First-principles data

LAK on r2SCAN geometries predicts that a Ga atom (bonded to 4 O; to 5 O without the defect; 3.81 Å from the defect) at an O vacancy holding one H (charge +1; as H on metal; the missing O was bonded to 3 Ga; nearest metals Ga at 2.0 Å, Ga at 2.1 Å, Ga at 2.2 Å, In at 3.5 Å and In at 3.7 Å) in amorphous In-Ga oxide (In:Ga = 1:5) (remark: such values missed their lab check; a learned potential made the glass) has a C_Q(⁷¹Ga) of 28.6 MHz.

r2SCAN predicts that a Ga atom (bonded to 4 O; 3.14 Å from the defect) at an O vacancy (charge 0; the missing O was bonded to 3 Ga; nearest metals Ga at 1.5 Å, Ga at 1.9 Å, Ga at 2.2 Å, Ga at 3.1 Å and Zn at 3.4 Å) in amorphous Ga-Zn mixed oxide with a molar Ga-to-Zn ratio of 2:1 (remark: such values missed their lab check; a learned potential made the glass; includes a lasting rearrangement of the glass) has a C_Q(⁷¹Ga) of -8.9 MHz and a η_Q of 0.64.

HSE06 on r2SCAN geometries predicts that a Ga atom (neighbours O at 1.84, 1.85, 1.90 and 1.92 Å; nearest metal Ga at 2.95 Å; 1.72 Å from the defect) at an O vacancy (charge +2; the missing O was bonded to 3 Ga; nearest metals Ga at 1.7 Å, Ga at 2.1 Å, Ga at 2.8 Å, Ga at 3.1 Å and Ga at 3.6 Å) in Ga2O3 in the amorphous state (remark: such values missed their lab check; a learned potential made the glass; includes a lasting rearrangement of the glass) has a C_Q(⁷¹Ga) of 17.9 MHz and a η_Q of 0.73.

r2SCAN predicts that a Ga atom (bonded to 4 O; 2.41 Å from the defect) at interstitial H (charge +1; as a hydroxyl; nearest metals Ga at 2.4 Å, Ga at 2.5 Å, Ga at 2.9 Å, Ga at 3.1 Å and Zn at 3.3 Å) in amorphous Ga-Zn mixed oxide with a molar Ga-to-Zn ratio of 5:1 (remark: such values missed their lab check; a learned potential made the glass) has a C_Q(⁷¹Ga) of -20.8 MHz and a η_Q of 0.79.